DFT results

Within transition-state theory on ωB97M(2)//PBE0-D3(BJ), the gas-phase reaction Sn(NEt2)4 + H2S → Sn(NEt2)3(SH) + HNEt2 (remark: not checked against measurements; the reactants first form a complex; the barrier from the reactants' complex may be much higher) is found to have a log10 of the rate per molecule in s⁻¹ under 100 Pa of the co-reactant (200 °C) of 1.6, a log10 of the rate per molecule in s⁻¹ under 100 Pa of the co-reactant (300 °C) of 1.7 and a log10 of the rate per molecule in s⁻¹ under 100 Pa of the co-reactant (400 °C) of 1.8.

Within transition-state theory on ωB97M-V//PBE0-D3(BJ), the gas-phase reaction TiBr4 + H2S → TiBr3(SH) + HBr (remark: not checked against measurements; the barrier from the reactants' complex may be much higher) is found to have a log10 of the rate per molecule in s⁻¹ under 100 Pa of the co-reactant (200 °C) of -7.2, a log10 of the rate per molecule in s⁻¹ under 100 Pa of the co-reactant (300 °C) of -5.3 and a log10 of the rate per molecule in s⁻¹ under 100 Pa of the co-reactant (400 °C) of -4.0.

Within transition-state theory on ωB97M(2)//PBE0-D3(BJ), the gas-phase reaction SiPh(OMe)3 + H2O → Si(OH)(OMe)3 + C6H6 (remark: not checked against measurements; the barrier from the reactants' complex may be much higher) is found to have a log10 of the rate per molecule in s⁻¹ under 100 Pa of the co-reactant (200 °C) of -16.0, a log10 of the rate per molecule in s⁻¹ under 100 Pa of the co-reactant (300 °C) of -12.9 and a log10 of the rate per molecule in s⁻¹ under 100 Pa of the co-reactant (400 °C) of -10.7.

Within transition-state theory on ωB97M-V//PBE0-D3(BJ), the gas-phase reaction AsEt3 + NH3 → AsEt2(NH2) + C2H6 (remark: not checked against measurements; the barrier from the reactants' complex may be much higher) is found to have a log10 of the rate per molecule in s⁻¹ under 100 Pa of the co-reactant (200 °C) of -26.4, a log10 of the rate per molecule in s⁻¹ under 100 Pa of the co-reactant (300 °C) of -21.3 and a log10 of the rate per molecule in s⁻¹ under 100 Pa of the co-reactant (400 °C) of -17.7.